{"formula": "InGa3P3Sb", "sg": "Pm", "xc": "HSE06", "computed band gap [eV]": 0.56}
{"formula": "NiCuAs2", "sg": "P-3m1", "xc": "PET-OMat-S (machine-learned potential)", "volume [Å³ per atom]": 15.4}
{"formula": "CsRbLi2S2", "sg": "P4mm", "xc": "r2SCAN", "volume [Å³ per atom]": 24.9}
{"formula": "SnSTe", "sg": "P-3m1", "xc": "optB88-vdW", "lowest Γ-point phonon frequency excluding acoustic modes (imaginary reported as negative) [cm⁻¹]": 27.82}
{"formula": "BaAg2SiS4", "sg": "I-42m", "xc": "HSE06", "heat of formation [eV/atom]": -1.05}
{"formula": "NbPd2Al", "sg": "P4/mmm", "xc": "HSE06", "electronic DOS in a window of about ±0.4 eV centered on the Fermi energy [states/eV per atom]": 0.485}
{"formula": "TaWNbRu", "sg": "F-43m", "xc": "AM05", "volume [Å³ per atom]": 15.8}
{"formula": "RuIn3", "sg": "P42/mnm", "case": "+2.4% [110] uniaxial strain, lateral dimensions fixed", "xc": "HSE06", "computed band gap [eV]": 0.55}
{"formula": "Ti2InAl", "sg": "P4/mmm", "xc": "r2SCAN", "ρ(300 K) [μΩ-cm]": 19.6}
{"formula": "PbO2", "sg": "Pnnm", "case": "at a pressure of 3 GPa", "xc": "HISS", "remark": "doubtful", "computed band gap [eV]": 1.28, "observed": "PbO2 (β, P42/mnm) at ambient pressure: optical gap = 1.7 eV"}
{"formula": "CdSnO3", "sg": "P21/m", "xc": "r2SCAN-L", "effective mass of electrons [m0]": 0.21}
{"formula": "Mg4ZnS5", "sg": "R-3m", "xc": "AM05", "reciprocal of the direction-averaged inverse hole effective mass [m0]": 0.865}